Compound, Symmetry, Case, Theory, Remark, Result, observed
Al5AsPSb3(010) surface, Imm2, 6.3 Å film, HSE, -, computed smallest direct gap 0.860 eV, -
imiterite (Ag2HgS2), P21/c, "(010) face, 11.8 Å film", HSEsol, -, computed smallest direct gap 1.621 eV, -
RbNa4I5 (rubidium sodium iodide), C2/m, "(110) face, 8.8 Å film", HSE, -, computed smallest direct gap 4.419 eV, -
Rb2TeO2F4, I4/m, "(101) surface, 20.4 Å film", HSE, -, computed smallest direct gap 5.385 eV, -
GaInSeTe, P63mc, "two-dimensional structure, 1 layer", HISS+SOC, -, computed smallest direct gap 2.588 eV, -
HfZr4Se10 (hafnium zirconium selenide), C2/m, "two-dimensional structure, 2 layers", optB88-vdW, -, computed smallest direct gap 0.517 eV, -
Li2PtBr6 (lithium platinum bromide), P-31m, -, HSE12s, -, computed smallest direct gap 3.052 eV; hole mass (harmonic mean over directions) 1.969 m_e, -
Li5ReN4 (lithium rhenium nitride), Pmmn, "(010) face, 6.7 Å film", r²SCAN, -, computed smallest direct gap 2.854 eV, -
InSbSeTe2, R-3m, -, HSE06+D3, -, computed smallest direct gap 0.679 eV, -
PbAl2ZrO6, P-3m1, "(11-20) surface, 6.9 Å film", HISS+SOC, -, computed smallest direct gap 3.224 eV, -
Cd4HgSSe4, Imm2, "(100) surface, 8.6 Å film", r²SCAN, -, computed smallest direct gap 1.532 eV, -
MgNb2S4 (magnesium niobium sulfide), Pnnm, "(001) face, 8.4 Å film", HISS, -, computed smallest direct gap 0.707 eV, -
YScIn2N4 (yttrium scandium indium nitride), P21/m, -, LDA, -, computed smallest direct gap 1.159 eV, -
strontium tellurate (SrTeO4), P2/c, "(010) face, 12.1 Å film", HSE, -, computed smallest direct gap 3.876 eV, -
Sr2SnS3, C2/c, "(001) surface, 4.0 Å film", HSEsol, -, computed smallest direct gap 1.544 eV, -
AsI5Pb4(100) surface, C2/m, 9.6 Å film, r²SCAN, -, computed smallest direct gap 1.230 eV, -
Pb2SnS3 (lead tin sulfide), Immm, "(100) face, 8.3 Å film", TASK, -, computed smallest direct gap 2.155 eV, -
KZnP (potassium zinc phosphide), P63/mmc, "(11-20) face, 4.0 Å film", HSE, -, computed smallest direct gap 1.902 eV, -
α-lithium oxide, -, -, GW (G₀W₀@PBE), -, computed smallest direct gap 7.650 eV, -
bismuth sulfide (Bi2S3), R-3c, -, HSE, -, computed smallest direct gap 2.027 eV, Bi2S3 (Pnma): smallest direct gap = 1.7 eV (electrodeposited film)
Pb2S2SnTe, P-3m1, -, HSE, -, computed smallest direct gap 0.599 eV, -
Sr2ScO3F, P4/nmm, -, SOGGA, -, computed smallest direct gap 3.784 eV, -
Sr2MgSb2 (strontium magnesium antimonide), Cmc21, -, LDA, -, computed smallest direct gap 1.073 eV, -
CaBe2N2 (calcium beryllium nitride), I4/mcm, -, GW (G₀W₀@PBE), -, computed smallest direct gap 3.794 eV, -
KBr2 (potassium bromide), C2/m, -, HSE, -, computed smallest direct gap 3.368 eV, -
Rb4KF5, I4/mmm, "(100) surface, 7.9 Å film", HSE, -, computed smallest direct gap 6.095 eV, -
tristrontium dibismuthide (Sr3Bi2), P-3m1, "(11-20) face, 11.2 Å film", GGA-PBEsol, doubtful: the gap is so narrow that the bands may be crossed or inverted, computed smallest direct gap 0.137 eV, -
SrGaAlS4 (strontium gallium aluminum sulfide), P4/nbm, "(100) face, 11.0 Å film", HSE12s+SOC, -, computed smallest direct gap 4.062 eV, -
KLiO (potassium lithium oxide), Cmce, "(001) face, 6.4 Å film", WC, -, computed smallest direct gap 2.075 eV, -
Pb2HgS3 (lead mercury sulfide), C2/m, -, r2SCAN+SOC, -, computed smallest direct gap 1.171 eV, -
BiCsSTe(11-20) surface, R3m, 6.5 Å film, HSE, -, computed smallest direct gap 1.892 eV, -
In6HgTe4 (indium mercury telluride), P-1, "(110) face, 4.0 Å film", GGA-PBEsol, -, computed smallest direct gap 0.707 eV, -